First-principles data

Formula; Case; Functional; Remark; Result
adsorbed SiF3 on alpha-cristobalite SiO2(101), 4.9 single SiOH/nm²; intact molecule, surface coverage 0.61 nm^-2; HSE06-D3//r2SCAN+rVV10; "the same calculation in r2SCAN+rVV10 missed its lab check; at best metastable, as a reacted form is lower in r2SCAN+rVV10"; E_ad (negative values indicate attraction to the surface) -0.50 eV
HCl on clean GaAs(110); intact molecule, surface coverage 0.74 nm^-2; RPA+rSE@PBEsol//r2SCAN+rVV10; "not checked against measurements; at best metastable, as a reacted form is lower in r2SCAN+rVV10"; E_ad (negative values indicate attraction to the surface) -0.29 eV
Ru(CH2CHCHCH2)(PhEt) adsorbed on Ru(10-15); PhEt: ethylbenzene; rev-vdW-DF2; this method missed its lab check; "adsorption energy, with more negative values meaning stronger binding -4.52 eV; ΔE_f (vs. Ru(s), CH4(g), H2(g)) 8.57 eV"
adsorbed N2O on a hydroxylated monoclinic HfO2(-111) slab with 2.3 terminal OH, 2.3 bridging OH and 2.3 H2O per square nanometre; intact molecule, surface coverage 0.76 nm^-2; ωB97M-V//r2SCAN+rVV10; not checked against measurements; E_ad (negative values indicate attraction to the surface) -0.57 eV
atomic Cl adsorbed on diamond(100)-(2×1), with one H on each dimer atom; coverage 0.99 per nm²; rev-vdW-DF2//r2SCAN+rVV10; "not checked against measurements; the gap nearly closes, so it's sensitive to the cell and method"; "E_ad (negative values indicate attraction to the surface) -1.03 eV; adsorption energy referenced to half a gas-phase Cl2 molecule 0.38 eV"
Zr(NEtMe)4 adsorbed on Si0.5Ge0.5(100)-(2×1), with one Cl on each dimer atom; intact molecule, surface coverage 0.41 nm^-2; r2SCAN+rVV10; "not checked against measurements; the gap nearly closes, so it's sensitive to the cell and method; one random arrangement of the alloy"; E_ad (negative values indicate attraction to the surface) -0.69 eV
surface-bound SiCl3F on silicon-terminated tetragonal WSi2(112); -; rev-vdW-DF2; this method missed its lab check; "adsorption energy, with more negative values meaning stronger binding -0.40 eV; energy of formation from HF(g), SiH4(g), HCl(g) and H2(g) -4.03 eV"
Si2H6 on an initially clean (111) surface of CoSi2, topmost layers Si-Co-Si; intact molecule, surface coverage 0.91 nm^-2; r2SCAN+rVV10; "not checked against measurements; at best metastable, as a reacted form is lower in r2SCAN+rVV10"; E_ad (negative values indicate attraction to the surface) -0.32 eV
AlMeCl2 adsorbed on bare Mo(110); intact molecule, surface coverage 0.89 nm^-2; rev-vdW-DF2; "the same calculation in r2SCAN+rVV10 missed its lab check; counts from the monomer, though the vapour can be largely dimers; at best metastable, as a reacted form is lower in r2SCAN+rVV10"; E_ad (negative values indicate attraction to the surface) -2.43 eV
benzene adsorbed on TiN(111), with a full layer of NH in the places of the next N; coverage 1.08 per nm², intact; r2SCAN+rVV10; "not checked against measurements; an idealized termination"; E_ad (negative values indicate attraction to the surface) -0.48 eV
1,2,4-triazole adsorbed on W(110), with half a layer of O in threefold hollows (2×1); intact molecule, surface coverage 0.88 nm^-2; rev-vdW-DF2; "not checked against measurements; at best metastable, as a reacted form is lower in r2SCAN+rVV10"; E_ad (negative values indicate attraction to the surface) -1.22 eV
AlH2F_ads on iridium (111); -; optB88-vdW//rev-vdW-DF2; "the same calculation in rev-vdW-DF2 missed its lab check; a bond is so stretched that an adsorbate may be little more than its pieces"; "adsorption energy, with more negative values meaning stronger binding -3.88 eV; ΔE_f (vs. Al(s), HF(g), H2(g)) -4.55 eV"
CH4 adsorbed on Si-terminated hexagonal MoSi2(10-11); -; optB88-vdW//rev-vdW-DF2; the same calculation in rev-vdW-DF2 missed its lab check; adsorption energy, with more negative values meaning stronger binding -0.19 eV
atomic H on free-standing single-layer MoS2; adsorbate loading of 0.72 per nm²; rev-vdW-DF2//r2SCAN+rVV10; not checked against measurements; "E_ad (negative values indicate attraction to the surface) -0.79 eV; adsorption energy referenced to half a gas-phase H2 molecule 1.64 eV"
pyridine adsorbed on bare rutile SnO2(110); coverage 0.78 per nm², intact; rev-vdW-DF2//r2SCAN+rVV10; depends on the slab's thickness; E_ad (negative values indicate attraction to the surface) -1.79 eV
AlH3(NMe3) adsorbed on hydroxylated α-Al2O3(0001), with 15.3 bridging OH per nm²; intact molecule, surface coverage 0.73 nm^-2; ωB97M-V//r2SCAN+rVV10; not checked against measurements; E_ad (negative values indicate attraction to the surface) -1.18 eV